DFT results

Formula	Symmetry	Method	Result
CrBa₂O₅	C2/m, no. 12	r²SCAN	first-neighbor distance r(Cr–O) 1.63 Å; first-neighbor distance r(Ba–O) 2.42 Å
PaK₂Br₂Cl₄	I4/mmm, no. 139	r2SCAN+rVV10	first-neighbor distance r(Pa–Cl) 2.62 Å; first-neighbor distance r(Pa–Br) 2.81 Å; first-neighbor distance r(K–Br) 3.63 Å
Sc2TiNi2	Immm	r²SCAN	nearest-neighbour Ni–Ni distance 2.37 Å; first-neighbor distance r(Ti–Ni) 2.45 Å; first-neighbor distance r(Sc–Ni) 2.77 Å
TiTaF	Cm	r2SCAN+rVV10	first-neighbor distance r(Ti–F) 2.06 Å; first-neighbor distance r(Ti–Ta) 2.77 Å
Ga₃Pd₄Ca₄	C2/c, no. 15	r²SCAN	first-neighbor distance r(Pd–Ga) 2.50 Å; first-neighbor distance r(Ca–Pd) 2.99 Å
Mn₄Zr₃Ge₄	Immm, no. 71	r²SCAN	first-neighbor distance r(Mn–Ge) 2.46 Å; first-neighbor distance r(Zr–Ge) 2.88 Å
SnAg₆Ba₁₂	Im3̄, no. 204	r²SCAN	nearest-neighbour Ag–Ag distance 2.84 Å; first-neighbor distance r(Ba–Ag) 3.32 Å; first-neighbor distance r(Ba–Sn) 4.06 Å
ordered TlHg₀.₅Zn₀.₅Cl₃	C2/m, no. 12	r2SCAN+rVV10	first-neighbor distance r(Zn–Cl) 2.39 Å; first-neighbor distance r(Hg–Cl) 2.42 Å; first-neighbor distance r(Tl–Cl) 3.17 Å
Y4Cu3In	R-3m	r²SCAN	first-neighbor distance r(Y–Cu) 2.90 Å; first-neighbor distance r(Y–In) 3.13 Å
C₁₀H₁₀Cl₄MnN₂	C2/c, no. 15	r2SCAN+rVV10	first-neighbor distance r(N–H) 1.03 Å; first-neighbor distance r(H–C) 1.08 Å; nearest-neighbour C–C distance 1.38 Å; first-neighbor distance r(H–Cl) 2.38 Å; first-neighbor distance r(Mn–Cl) 2.48 Å
Pt₇V	I4/mmm, no. 139	r²SCAN	nearest-neighbour Pt–Pt distance 2.72 Å; first-neighbor distance r(V–Pt) 2.72 Å
Ti2FePdCu2Al2	P-4m2	r²SCAN	first-neighbor distance r(Cu–Al) 2.58 Å; first-neighbor distance r(Fe–Al) 2.58 Å; first-neighbor distance r(Ti–Cu) 2.58 Å; first-neighbor distance r(Ti–Fe) 2.58 Å; first-neighbor distance r(Pd–Al) 2.64 Å
TiSnB₂O₆	R3̄, no. 148	r²SCAN	first-neighbor distance r(B–O) 1.37 Å; first-neighbor distance r(Ti–O) 1.96 Å; first-neighbor distance r(Sn–O) 2.53 Å
MnSrB₂O₅	Pbca, no. 61	r2SCAN+U	first-neighbor distance r(B–O) 1.36 Å; first-neighbor distance r(Mn–O) 2.17 Å; first-neighbor distance r(Sr–O) 2.52 Å
AgPdHf	I4mm, no. 107	r²SCAN	first-neighbor distance r(Hf–Pd) 2.79 Å; first-neighbor distance r(Hf–Ag) 2.84 Å
Pt₄IrRh₇	P3̄m1, no. 164	r²SCAN	nearest-neighbour Rh–Rh distance 2.65 Å; first-neighbor distance r(Rh–Ir) 2.67 Å; nearest-neighbour Pt–Pt distance 2.72 Å